First-principles data

With HSE06, we obtain for a neutral oxygen interstitial (O_i) in Ti8GaC4 (space group #87) (26-atom supercell, referenced to the pure elements) (remark: doubtful: it includes the strain energy of another functional's geometry) an E_f of -4.05 eV. Calculations on tungsten replacing scandium (WSc) (next to 9 Ag and 1 Au) in Sc2AuAg3 (space group #99) (1 out of 8) with r²SCAN+SOC (remark: doubtful: it includes the strain energy of another functional's geometry) yield a substitutional energy of 3.94 eV.